Computed values

Ir(100) with adsorbed CCCHO | r2SCAN+rVV10//rev-vdW-DF2 (remark: the same calculation in rev-vdW-DF2 missed its lab check) | energy of formation from CH4(g), H2O(g) and H2(g): 3.90 eV
atomic N on Ru (0001) pre-dosed with Me-amd at 3.1 nm⁻², 1.59 nm² cell, Me-amd: N,N'-dimethylacetamidinate | optB88-vdW//rev-vdW-DF2 (remark: the same calculation in rev-vdW-DF2 missed its lab check on clean surfaces) | formation energy relative to NH3(g) and H2(g): -0.28 eV
SiCl2N(CH3)2 adsorbed on Ni/Si-terminated NiSi(010) (axes b < a < c) | rev-vdW-DF2 (remark: this method missed its lab check) | E_f vs. CH4(g), NH3(g), SiH4(g), HCl(g) and H2(g): -1.85 eV
V_Ga near the interface of SiO2 on the polar faces of GaN, 0.6 Å into the GaN from interface 1, the Ga face, (0001), of GaN against SiO2, at a site bonded to 3 N + 1 O, Fermi level at the VBM of GaN, against α-Ga | DFT (r2SCAN) (remark: one site in one model; a nearby site is lower; a lower state of another sort isn't counted; includes a wider rearrangement of the stack; not checked against measurements) | formation energy for a defect charge of -1: 8.19 eV | formation energy for a defect charge of -3: 12.11 eV
interstitial O near the interface of amorphous SiO2 on amorphous InGaZnO4, 1.2 Å into the amorphous InGaZnO4 from interface 1, bonded to 1 In + 1 O at charge +2, bonded to 2 Ga + 1 In at charge -2, Fermi level at the VBM of amorphous InGaZnO4, against O2 molecules | HISS (remark: one site in one model; not converged with the cell's size; not checked against measurements) | formation energy for a defect charge of -2: 6.01 eV
SiH2Cl adsorbed on Si-terminated MnP-type RhSi(011) (axes b < a < c) precovered with 8.8 Cl per nm², 1.58 nm² cell | rev-vdW-DF2 (remark: this method missed its lab check on clean surfaces; the layer rearranges into a higher form than its reference, and a lower one may exist; an adsorbed state may be short-lived) | energy of formation from SiH4(g), HCl(g) and H2(g): -1.51 eV | coverage-induced change in adsorption energy from the clean surface (positive if weaker): 0.65 eV
SiH2CH3 adsorbed on Si-terminated Mo3Si(110) precovered with 7.4 Br per nm², 1.35 nm² cell | optB88-vdW//rev-vdW-DF2 (remark: the same calculation in rev-vdW-DF2 missed its lab check on clean surfaces) | energy of formation from CH4(g), SiH4(g) and H2(g): 0.67 eV | coverage-induced change in adsorption energy from the clean surface (positive if weaker): 1.56 eV
CCCHCC adsorbed on the O-precovered (4.4 nm⁻²), Al/Co-terminated CoAl(110) surface, 0.91 nm² surface supercell | rev-vdW-DF2 (remark: this method missed its lab check on clean surfaces; the layer rearranges into a lower form than its reference) | formation energy relative to CH4(g) and H2(g): 6.85 eV | coverage-induced change in adsorption energy from the clean surface (positive if weaker): -0.08 eV